Calculated properties

At the DFT-PBEsol level, Ga2AsSb [P3m1] shows an energy of formation of -0.18 eV/atom.

According to PBE+D3(BJ), indium monoselenide [P6_3/mmc] has a density of states at the Fermi level of 0.297 states/eV per atom, a mean Fermi velocity of 8.118 10⁵ m/s, a shear modulus (Hill average) of 26.72 GPa, a Young's modulus (Hill average) of 68.87 GPa and an energy relative to the R3m structure of 52.95 meV/atom.

At the DFT-PBEsol level, InGaSe2 [P4/mmm] shows a lattice constant a of 3.973 Å, a lattice constant c of 5.663 Å, a density of 6.363 g/cm³, a mean distance to the nearest neighbour of 2.809 Å, a shortest distance from Se to its first shell of neighbours of 2.809 Å and a longest distance from Se to its first shell of neighbours of 2.831 Å.

According to DFT-PBE, Mg3CdO4 [Pm-3m] has a volume of 10.9 Å³/atom.

At the PBE+D3 level, GaInAl2N4 [P4/mmm] (at 4 GPa) shows a mean electron mass of 0.27 m_e.

According to PET-OMat-S (machine-learned potential), TiTaN2 [P-3m1] (remark: without LO-TO splitting) has a top optical phonon of 517 cm-1.

According to DFT-PBE, marcasite-type osmium diphosphide (remark: without LO-TO splitting) has a top optical phonon of 524 cm-1.

According to MACE-MPA-0 (machine-learned potential), Mn6Zn2CSe [P4/mmm] has an energy of formation of 0.36 eV/atom.